* Si3N4 on polar-face GaN, N atom (bonded to 1 H at 1.02 Å and 3 Ga at 1.92 to 1.94 Å; 0.9 Å into the GaN from the interface at the N face (000-1) of GaN) in a stack: HSE06 ΔSCF (remark: atoms' shifts narrowly missed their lab check; one small model of the interface) N 1s CLS vs. mean BE inside GaN 0.83 eV
* a Si dangling bond (backed by two O and one Si) near the interface of SiO2 on Si0.75Ge0.25(110) strained to Si, 1.4 Å into the amorphous SiO2 from interface 1, total charge 0, reaction: Si• + NH3 → Si-NH2 + H: r2SCAN+rVV10 (remark: one path at one site in one model; the released atom ends up bonded, not free; an end point may not be fully relaxed; more than one step, with one saddle converged; the path dips below its end; not checked against measurements) reverse activation energy 0.68 eV